Calculated properties

When the reaction Ru(EtCp)(NC4H4) → C11H12NRu* + H* (by C-H scission; Ru(EtCp)(NC4H4) = (ethylcyclopentadienyl)(pyrrolyl)ruthenium) on a-MoO3 surface (4.1 OH nm⁻²) representing the native oxide of molybdenum (surface cell area 1.46 nm²) is calculated with r²SCAN+rVV10 (remark: this method missed its lab check on barriers; from a constrained structure, not a true saddle; its electronic state is in doubt; one patch of a glass that a learned potential made), the surface reaction barrier starting from the adsorbed state is 2.82 eV and the apparent activation energy relative to the separated reactants is 1.39 eV.
We ran scalar-relativistic ωB97M-V on the isolated neutral V–Ir diatomic system (lowest state found, head-on (180° c.m. scattering), c.m. energies) (remark: not checked against measurements) and found that its minimum internuclear distance at a collision energy of 300 eV is 0.848 Å, its minimum internuclear distance at a collision energy of 1000 eV is 0.636 Å and its minimum internuclear distance at a collision energy of 3000 eV is 0.4566 Å.
When an N dangling bond (backed by two Ga and one Al) near the interface of Si3N4 on the polar faces of Al0.25Ga0.75N (0.9 Å into the Al0.25Ga0.75N from interface 2, the N face, (000-1), of Al0.25Ga0.75N against Si3N4, total charge 0, reaction: N• + H2 → N-H + H) is calculated with hybrid DFT (HSE06) (remark: one path at one site in one model; the released atom ends up bonded, not free; an end point may not be fully relaxed; the path dips below its end; not checked against measurements), the energy difference between final and initial states, E_f − E_i is -0.67 eV.
We ran ωB97M-V/SMD//B3LYP-D4 on Si–N bond scission by water in the aqueous phase for silicon oxynitride modeled as the Si(OSiH3)3-NHSiH3 cluster (3 additional explicit water molecules, pure water, associative mechanism) (remark: this method missed its lab check) and found that its electronic energy of the reactant complex relative to the isolated reactants is -27.6 kJ mol⁻¹, its electronic energy change from the separated reactants to the first transition state (forming the Si-O bond) is -9.6 kJ mol⁻¹, its E_el(INT1, adduct) − E_el(separated reactants) is -12.7 kJ mol⁻¹, its E_el(TS2, H transfer) − E_el(separated reactants) is 20.2 kJ mol⁻¹, its ΔE_elec of INT2 (adduct) vs. separated reactants is 4.7 kJ mol⁻¹ and its E_elec(TS3, H transfer) − ΣE_elec(isolated reactants) is 11.1 kJ mol⁻¹.
We ran harmonic transition-state theory on RPBE//rev-vdW-DF2 on the reaction Co(EtCp)2* → Co(cyclo[C(CHCH3)CHCHCHCH])(EtCp)* + H* on Co(0001) and found that its log10 k_b (s⁻¹ per site, unit coverages) at 300 °C is 13.1 and its log₁₀ of the surface reaction probability per collision from the gas phase at 300 °C is -16.7.
When Fe on Hf's site in free-standing monolayer 1T-HfS2 is calculated with r²SCAN+rVV10 with spin–orbit coupling (remark: such values missed their lab check), the (+1/+2) CTL above the VBM is -0.99 eV, the (+1/+2) CTL below the CBM is 2.55 eV, the ε(+2/+1) − E_vac is -7.63 eV, the (0/+1) CTL above the VBM is -0.06 eV, the donor ionization energy (0/+1) is 1.62 eV and the ε(+1/0) − E_vac is -6.70 eV.
When the aqueous cleavage of the Si-Si bond of Si(BH3⁻)(SiH3)(OH)-SiH3 (a cluster model of silicon with boron) by F⁻ (extra explicit H2O: 3, etchant: 1 mol/L, pathway: direct, no adduct) is calculated with ωB97M-V/SMD//B3LYP-D4 (remark: this method missed its lab check; continuum solvation is poor at so high a charge), the gas-phase electronic contribution to the activation free energy at 25 °C is 199.8 kJ mol⁻¹, the continuum solvation term of the activation Gibbs energy ΔG‡ at 25 °C is -181.3 kJ mol⁻¹, the zero-point vibrational energy (ZPVE) contribution to the Gibbs energy of activation at 25 °C is 5.3 kJ mol⁻¹, the thermal correction to ΔH‡ at 25 °C (ZPE not included) is 0.0 kJ mol⁻¹ and the entropic contribution (−TΔS‡) to the Gibbs free energy of activation at 25 °C is 54.6 kJ mol⁻¹.
When WOCl3 adsorbed on W(110) is calculated with optB88-vdW//rev-vdW-DF2 (remark: the same calculation in rev-vdW-DF2 missed its lab check on binding energies), the Gibbs free energy change on adsorption (harmonic) at 200 °C and 10 Pa is -3.46 eV, the Gibbs free energy change on adsorption (harmonic) at 300 °C and 10 Pa is -3.15 eV and the Gibbs free energy change on adsorption (harmonic) at 400 °C and 10 Pa is -2.85 eV.
We ran LAK on r²SCAN geometries on an O atom (bonded to 1 In and 2 Ga; 3.58 Å from the defect) at interstitial H (charge +1; as a hydroxyl; nearest metals In at 2.6 Å, In at 2.7 Å, Ga at 2.8 Å, In at 2.8 Å and Ga at 2.9 Å) in amorphous oxide of In and Ga in the atomic ratio 1:1 (remark: such values missed their lab check; a learned potential made the glass) and found that its ¹⁷O NMR quadrupolar coupling parameter C_Q is 5.19 MHz.
We ran G0W0 from r²SCAN + r²SCAN relaxation energies on substitutional Y on the Al site in Al7BN8 (#8) (ordered compound, not a random alloy, Wyckoff site 4b, 4 × N at d_avg = 1.90 Å) (remark: the carriers may be the host's own; a charge may not be stable; less sure for a partly filled d or f shell; the host's gap may be too narrow; not converged with the cell's size; not checked against measurements) and found that its acceptor ionization energy (-1/0) is 5.04 eV and its (-2/-1) CTL above the VBM is 4.87 eV.
We ran HSE06 on r²SCAN geometries on F-43m InP with [Mg_In] = 1.2×10²¹ cm⁻³ (6.25% of In sites) (neutral dopants in a periodic supercell, lattice constants fixed at the undoped r2SCAN+rVV10 values, without SOC) (remark: not checked against measurements) and found that its v_doped/v_undoped (band velocity at the Fermi surface, supercell folding corrected) is 0.95, its unfolded spectral weight at the Fermi level is 96 %, its Mg character of the band at the Fermi surface is 0.7 % and its percentage contribution of the replaced atom to the undoped band at the Fermi level is 1.6 %.
We ran CCSD(T)//ωB97X-D3(BJ) on gaseous AgO (name: silver monoxide) (remark: not checked against measurements) and found that its vertical ionization energy is 9.09 eV, its adiabatic ionization energy is 8.90 eV, its vertical electron affinity is 1.25 eV, its electron affinity (adiabatic) is 1.29 eV and its anion vertical detachment energy is 1.35 eV.
We ran PBE0-D3(BJ)//ωB97X-D3(BJ) on the electron-impact fragmentation of SiH2FI gas into the cation SiH2I⁺ and the atomic anion F⁻ (remark: not checked against measurements) and found that its thermodynamic threshold (T = 0 K) is 10.66 eV.
When the gas-phase dissociative electron attachment e⁻ + SiH2(tBu) → SiH(tBu)⁻ + H is calculated with ωB97M-V//ωB97X-D3(BJ) (remark: not checked against measurements), the thermodynamic threshold (T = 0 K) is 1.96 eV.
When Ni4CaB (#191) (r²SCAN geometry) is calculated with DFT (r2SCAN), the average carrier speed at the Fermi level is 3.43 ×10⁵ m/s.
We ran r²SCAN+rVV10 + harmonic transition-state theory on rescaled r²SCAN geometries and vibrations on O migration by the interstitial mechanism in NbAl3 (I4/mmm) (in the fastest direction, within the (001) plane, under 1 bar each of H2O and H2, as if the solution stayed dilute and no compound formed) (remark: not checked against measurements) and found that its log₁₀ of the permeability Φ (atoms m⁻¹ s⁻¹) at 100 °C is 4.1, its log₁₀ of the permeability Φ (atoms m⁻¹ s⁻¹) at 400 °C is 11.3 and its log₁₀ of the permeability Φ (atoms m⁻¹ s⁻¹) at 800 °C is 14.8.
When a hydroxyl's O at interstitial H (charge -1; with two electrons trapped on metals) in amorphous oxide of In and Ga in the atomic ratio 2:1 is calculated with r²SCAN ΔSCF (remark: a learned potential made the glass; some sites may ionize in a larger cell; some sites aren't minima in HSE06; some sites include a lasting rearrangement of the glass; most sites are probably less stable than at charge +1), the O 1s XPS BE shift variability between sites (1 SD, n = 8) is 0.73 eV.
When the gas-phase abstraction SiH3N(CH3)2 + Cl → SiH3N(CH2)(CH3) + HCl is calculated with CCSD(T)//ωB97X-D3(BJ), the enthalpy change from reactants to products at 298 K is -44.1 kJ mol⁻¹.
When the band of the antisymmetric deformation of SiH3 bonded to Ge (mixed with the antisymmetric deformation of SiH3 bonded to Si; 2 modes per cell) at the reacting site after the step Si2H6(g) → SiH3* + SiH3* (at neighbouring atoms of two dimers in one row (bare Si and bare Ge)) on Si(001)-(2×1) surface terminated with hydrogen except at the reaction site (2.4 nm² surface cell) is calculated with DFT-PBEsol (remark: the product may have lower forms), the intensity-weighted average harmonic wavenumber is 879 cm-1.
When the gas-phase dissociative electron attachment e⁻ + SiCl2(CO) → SiCl(CO) + Cl⁻ is calculated with ωB97M-V//ωB97X-D3(BJ) (remark: not checked against measurements), the thermodynamic threshold (T = 0 K) is 0.34 eV.
We ran DFT-PBEsol on Rh5Y (#191) (r²SCAN geometry) and found that its average carrier speed at the Fermi level is 4.08 ×10⁵ m/s.
When δ-tantalum nitride (#225) (r²SCAN geometry) is calculated with r²SCAN with spin–orbit coupling + Boltzmann transport with a constant mean free path (remark: not checked against measurements; the lattice has imaginary phonons at 295 K in one or more functionals), the transverse ordinary magnetoresistance Δρ/ρ_0 (three-axis mean, B × mean free path = 100 T·nm) is 1.3 %, the transverse ordinary magnetoresistance Δρ/ρ_0 (three-axis mean, B × mean free path = 1000 T·nm) is 25 %, the longitudinal orbital MR ratio [ρ(B) − ρ(0)]/ρ(0) at Bℓ = 100 T nm, three-axis mean is 0.22 % and the longitudinal orbital MR ratio [ρ(B) − ρ(0)]/ρ(0) at Bℓ = 1000 T nm, three-axis mean is 5.3 %.
When the reaction O-H* + MoCp2H2 → O-MoH2(C5H5)* + CpH (MoCp2H2 = bis(cyclopentadienyl)dihydridomolybdenum) at a full inhibitor layer of acetic acid (bound by AcOH + OH* → C2H3O2* + H2O; 5.4 per nm²) on non-crystalline Al2O3 with 7.2 surface OH groups per square nanometer (1.11 nm² supercell, gas pressure 10 Pa) is calculated with transition-state theory on rev-vdW-DF2//r²SCAN+rVV10 (remark: not checked against measurements; one patch of a glass that a learned potential made; the reference layer relaxed to a lower form; the slab has a lower form; with estimated vibrations), the log10 of the net rate per site in s⁻¹ at 150 °C, ignoring competing reactions is -44.0, the log10 of the net rate per site in s⁻¹ at 250 °C, ignoring competing reactions is -35.8 and the log10 of the net rate per site in s⁻¹ at 350 °C, ignoring competing reactions is -30.2.
We ran DFT (r2SCAN) on a Ga atom (bonded to 4 O; 3.80 Å from the defect) at an O vacancy holding one H (charge +1; as H on metal; the missing O was bonded to 3 Ga; nearest metals Ga at 1.9 Å, Ga at 2.1 Å, Ga at 2.3 Å, In at 3.0 Å and Ga at 3.4 Å) in amorphous oxide of In and Ga in the atomic ratio 1:5 (remark: not checked against measurements; a learned potential made the glass; without the cell's charged background, about 0.2 eV higher per unit of positive charge; with the core hole its sign may differ) and found that its Ga 1s binding energy shift without final-state effects, relative to the Ga average in the defect-free film is 0.18 eV and its initial-state gallium 1s core-electron binding energy minus that of the same atom without the defect is 0.28 eV.
We ran r²SCAN+rVV10//rev-vdW-DF2 on the surface reaction NHN_ads → NH_ads + N_ads on single-crystal Ni(111) (remark: not checked against measurements) and found that its ΔE of reaction with adsorbates at infinite separation is -1.53 eV.
When Co on B's site in cubic BAs (F-43m) (in its lowest form at each charge) is calculated with hybrid DFT (HSE06) (remark: not checked against measurements), the defect level E(0/-1) − E_v, hydrostatic strain with ΔV/V₀ = -1.5% is 0.357 eV, the defect level E(0/-1) − E_v, hydrostatic strain with ΔV/V₀ = +1.5% is 0.327 eV, the ε(0/-1) − E_VBM at -2% (001) biaxial strain, lowest-energy orientation is 0.366 eV, the ε(0/-1) − E_VBM at +2% (001) biaxial strain, lowest-energy orientation is 0.280 eV and the ε(0/-1) − E_VBM for the lowest-energy orientation under [110] uniaxial stress at +1% strain is 0.328 eV.
We ran r²SCAN+rVV10 on the reaction Al-N + H2O → Al-OH + H-N of one molecule with one Al-N bond in AlN with an amorphous structure (at one 1.83 Å bond picked as typical, with the attacked Al bonded to 4 N, and the leaving N to 4 Al at angles of 104°, 108° and 114° to the bond, before the molecule comes) (remark: a learned potential made the glass) and found that its Bader charge on the attacked Al atom is 2.39 e and its Bader charge on the leaving N atom is -2.40 e.
We ran DFT (r2SCAN) on ordinary oxygen site in the vicinity of the interface of amorphous Al2O3 on amorphous InGaZnO4 (0.7 Å into the amorphous InGaZnO4 from interface 2, total charge +1, reaction: O-H → H on another O, sought towards the channel's middle) (remark: one path at one site in one model; the products have a lower arrangement; not checked against measurements) and found that its reverse reaction barrier is 0.10 eV and its energy difference between final and initial states, E_f − E_i is 0.15 eV.
When gaseous BF3(py) (name: trifluoro(pyridine)boron) is calculated with B2GP-PLYP-D3(BJ)//ωB97X-D3(BJ) (remark: not checked against measurements), the vertical ionization energy is 10.97 eV, the adiabatic ionization potential (cation consists of loosely bound fragments) is 9.98 eV, the vertical electron affinity is 0.40 eV, the electron affinity (adiabatic) is 0.82 eV and the anion vertical detachment energy is 1.07 eV.
When the CNH_ads → NH_ads + C_ads step on Si-terminated TiSi2(111) with the C54 structure is calculated with RPBE//rev-vdW-DF2 (remark: the surface itself rearranges), the activation barrier relative to the adsorbed reactant is 0.57 eV.
When Zr-doped wurtzite Al0.75Sc0.25N with Zr on 6.25% of cation sites and charge-compensating vacancies on 2.08% of cation sites ((0001) thin film under +1% biaxial strain, one quasirandom Al32Sc12Zr3N48 supercell) is calculated with DFT-PBEsol (remark: not checked against measurements), the lattice constant a is 3.317 Å and the lattice constant c is 4.841 Å.
We ran r²SCAN ΔSCF on r²SCAN+rVV10 geometries on a C atom (bonded to 3 H and N; one of 4 alike) of intact adsorbed SiMe2(NMe2)2 on fluorinated monoclinic HfO2(-111), with 18.3 F per nm² (coverage 0.76 per nm²) (remark: its lab check passed, but had no case like this; the surface is metastable, as it has a lower form; a bond of the surface opens) and found that its C 1s core ionization energy (relative to the vacuum level of the surface with no adsorbate, calibrated using one experimental peak) is 292.91 eV.